Calculated properties

We ran DFT (LDA) on the (010) surface of CoPtAl<sub>2</sub> in Pmc2<sub>1</sub>, no. 26 (15.5 Å film) and found that its mean density of states in a window of roughly ±0.2 eV centred on E<sub>F</sub> is 0.704 states/eV per atom.
We ran DFT-PBEsol on the (010) surface of Si<sub>2</sub>GeC in Cm, no. 8 (6.9 Å film) and found that its ionization energy is 4.46 eV.